DFT results

LDA gives a (100)-oriented surface of LaCo2Ge2 in I4/mmm, tetragonal (8.0 Å film) (remark: doubtful: it includes the strain energy of another functional's geometry) a surface formation energy of 1.61 J m⁻².

HSE03 gives the (110) surface of CdBiS2Br in C2/m (7.8 Å film) an ionization potential of 6.73 eV.

r²SCAN gives a (001)-oriented surface of FeB-type TiSi in Pnma, orthorhombic (9.9 Å film) a mean nearest-neighbor separation of 2.456 Å, an extent of the slab's atomic coordinates along the surface normal of 9.146 Å and a minimum nearest-neighbour distance of 2.362 Å.

PBEsol+D3(BJ) gives a (100)-oriented surface of AgInCuSn in Pmn21, orthorhombic (6.2 Å film) (remark: doubtful: it includes the strain energy of another functional's geometry) a surface formation energy of 1.25 J m⁻².